Computed values

Calculations on the decomposition of chemisorbed or physisorbed CH3C(CH2)NH2 to surface-bound CH3C(CH)NH2 and H on Al/Ni-terminated NiAl(110) with r2SCAN+rVV10//rev-vdW-DF2 (remark: the same calculation in rev-vdW-DF2 missed its lab check) yield a reaction barrier measured from the adsorbed reactant of 0.46 eV and an Ea,app (from the gas-phase reactant) of -0.54 eV.
With RPBE//rev-vdW-DF2, we obtain for the reaction Mo(C6H6)2* → Mo(cyclo[CCHCHCHCHCH])(C6H6)* + H* on Mo(110) a reaction barrier measured from the adsorbed reactant of 0.71 eV and an Ea,app (from the gas-phase reactant) of 0.54 eV.
Calculations on WO2F(ads) → WOF(ads) + O(ads) on Si-terminated tetragonal WSi2(112) with RPBE//rev-vdW-DF2 (remark: the saddle has no imaginary mode on a rigid slab; the surface itself rearranges; the barrier may be too low, as DFT didn't follow the whole path) yield a reaction barrier measured from the adsorbed reactant of 1.24 eV.
With rev-vdW-DF2, we obtain for the surface reaction CCCCC_ads → CCC_ads + C2_ads at the Co/Si-terminated (100) surface of CoSi (remark: this method missed its lab check) a reaction barrier measured from the adsorbed reactant of 1.01 eV.
Calculations on *COOH → *CO + *OH on the Si-terminated (112) facet of tetragonal-phase MoSi2 with r2SCAN+rVV10//rev-vdW-DF2 (remark: the same calculation in rev-vdW-DF2 missed its lab check) yield a reaction barrier measured from the adsorbed reactant of 0.82 eV.
With rev-vdW-DF2, we obtain for the surface reaction CHNH2* → CNH2* + H* on the Al-terminated γ-TiAl(110) surface (remark: this method missed its lab check) a reaction barrier measured from the adsorbed reactant of 0.33 eV.
Calculations on the surface reaction CH3N_ads → CH2N_ads + H_ads on single-crystal Cu(111) with rev-vdW-DF2 (remark: this method missed its lab check) yield a reaction barrier measured from the adsorbed reactant of 1.09 eV.
Calculations on the SiH2CH2CHCH2* → CH2CHCH2* + SiH2* reaction on silicon-terminated IrSi(011) (axes b < a < c) with optB88-vdW//rev-vdW-DF2 (remark: the same calculation in rev-vdW-DF2 missed its lab check) yield a reaction barrier measured from the adsorbed reactant of 0.54 eV.
Calculations on the reaction C2H2* → 2 CH* on Si-terminated PtSi(011) (axes b < a < c) with optB88-vdW//rev-vdW-DF2 (remark: the same calculation in rev-vdW-DF2 missed its lab check; the surface itself rearranges) yield a reaction barrier measured from the adsorbed reactant of 2.77 eV and an Ea,app (from the gas-phase reactant) of 0.52 eV.
Calculations on the surface reaction SiClN(CH3)2(ad) → N(CH3)2(ad) + SiCl(ad) on Si-terminated TiSi2(021) (C49 phase, axis order a < c < b) with optB88-vdW//rev-vdW-DF2 (remark: the same calculation in rev-vdW-DF2 missed its lab check) yield a reaction barrier measured from the adsorbed reactant of 0.33 eV.
With RPBE//rev-vdW-DF2, we obtain for the reaction C2H6* → 2 CH3* on Al-terminated θ-CuAl2(001) a reaction barrier measured from the adsorbed reactant of 2.96 eV and an Ea,app (from the gas-phase reactant) of 3.04 eV.
Calculations on Ta(CH3)3Cl2* dissociation to Ta(CH2)(CH3)2Cl2* + H* over ε-TaN(10-11) with N termination with optB88-vdW//rev-vdW-DF2 (remark: the same calculation in rev-vdW-DF2 missed its lab check; it probably has a faster way to split) yield a reaction barrier measured from the adsorbed reactant of 0.42 eV and an Ea,app (from the gas-phase reactant) of -3.09 eV.
Calculations on the reaction CH3CNHCH2* → CH3CNHCH* + H* on Rh(111) with r2SCAN+rVV10//rev-vdW-DF2 (remark: the same calculation in rev-vdW-DF2 missed its lab check; the slab's lower magnetic state isn't used) yield a reaction barrier measured from the adsorbed reactant of 0.43 eV.
With r2SCAN+rVV10//rev-vdW-DF2, we obtain for the surface reaction PF2_ads → PF_ads + F_ads on single-crystal Ir(111) (remark: the same calculation in rev-vdW-DF2 missed its lab check) a reaction barrier measured from the adsorbed reactant of 1.05 eV.
Calculations on splitting of cyclo[CH(SiH2)CHCHCHCH]* into cyclopentadienyl* and SiH2* on CsCl-type RuSi(110) with mixed Ru/Si termination with RPBE//rev-vdW-DF2 yield a reaction barrier measured from the adsorbed reactant of 0.72 eV.
With rev-vdW-DF2, we obtain for the dissociation of adsorbed PF into adsorbed F and P on Si-terminated Mo3Si(110) (remark: this method missed its lab check) a reaction barrier measured from the adsorbed reactant of 0.01 eV.
Calculations on CHCHC* → CHCC* + H* on the Al-terminated Al3Ta(110) surface with rev-vdW-DF2 (remark: this method missed its lab check) yield a reaction barrier measured from the adsorbed reactant of 1.61 eV.
Calculations on SiBr3N(CH3)2* → SiBr2N(CH3)2* + Br* on the Si-terminated NbSi2(10-12) surface with optB88-vdW//rev-vdW-DF2 (remark: the same calculation in rev-vdW-DF2 missed its lab check) yield a reaction barrier measured from the adsorbed reactant of 0.46 eV and an Ea,app (from the gas-phase reactant) of -0.40 eV.
With optB88-vdW//rev-vdW-DF2, we obtain for the surface reaction Ru(C2H5)Cl3_ads → Ru(C2H4)Cl3_ads + H_ads on single-crystal Ru(0001) (remark: the same calculation in rev-vdW-DF2 missed its lab check) a reaction barrier measured from the adsorbed reactant of 0.68 eV.
With rev-vdW-DF2, we obtain for *Mo(NH2)F4 → *Mo(HF)(NH)F3 on β-Mo2N(001) (Mo/N termination) (remark: this method missed its lab check) a reaction barrier measured from the adsorbed reactant of 1.48 eV.
Calculations on PO_ads → O_ads + P_ads on Al3Sc(111), Al/Sc-terminated with RPBE//rev-vdW-DF2 (remark: the saddle has no imaginary mode on a rigid slab) yield a reaction barrier measured from the adsorbed reactant of 0.33 eV.
Calculations on the decomposition of chemisorbed or physisorbed PH2 to surface-bound PH and H on Ni/Si-terminated NiSi(111) with optB88-vdW//rev-vdW-DF2 (remark: the same calculation in rev-vdW-DF2 missed its lab check; the surface itself rearranges) yield a reaction barrier measured from the adsorbed reactant of 0.35 eV.
Calculations on the bond scission of adsorbed CH3N(CH3)CH2CHN(CH2)CH2 that gives CH2CHN(CH2)CH2* and N(CH3)2* on the Si-terminated (111) surface of NiSi2 with rev-vdW-DF2 (remark: this method missed its lab check) yield a reaction barrier measured from the adsorbed reactant of 0.96 eV.
With rev-vdW-DF2, we obtain for the decomposition of chemisorbed or physisorbed Ti(NH)Br4 to surface-bound Ti(NH)Br3 and Br on N/Ti-terminated TiN(100) (remark: this method missed its lab check) a reaction barrier measured from the adsorbed reactant of 0.35 eV.